Calculated properties

Calculations on a (111) slab of Ni₆Zn₂N (roughly 12 angstroms thick, using the ordered phase's crystallographic axes) with DFT (PBEsol) yield a DOS near E_F (about ±0.2 eV) of 0.469 states/eV per atom.

With r2SCAN meta-GGA, we obtain for Ti₄InSbN₂ (P6̄m2) a DOS near E_F (about ±0.2 eV) of 0.655 states/eV per atom.

Calculations on the SrMg₃Cu (001) surface (P2₁/m) (film thickness 13.7 Å) with HSE06 hybrid DFT yield a DOS near E_F (about ±0.2 eV) of 0.568 states/eV per atom.

With HSE06 hybrid DFT, we obtain for a (110) slab of Hf₂ZnIn (approximately 8 Å thick, with Al on the outermost In sites) a DOS near E_F (about ±0.2 eV) of 0.730 states/eV per atom.

Calculations on the (101) surface of LaCu2P2 (I4/mmm) (11.0 Å film) with DFT-LDA yield a DOS near E_F (about ±0.2 eV) of 0.355 states/eV per atom.

Calculations on a (010) slab of Ru₂CuAl₃ (≈12-Å-thick layer, film plane {110} in the underlying cubic frame, outermost Ru exchanged for Ir) with DFT (PBEsol) yield a DOS near E_F (about ±0.2 eV) of 0.359 states/eV per atom.

With MS-B86bl, we obtain for HfZr₂CN₂ (I4/mmm) a DOS near E_F (about ±0.2 eV) of 0.255 states/eV per atom.

With HSE06 hybrid DFT, we obtain for the NbRhPtCu (100) surface (I4̄m2) (film thickness 3.9 Å) a DOS near E_F (about ±0.2 eV) of 0.321 states/eV per atom.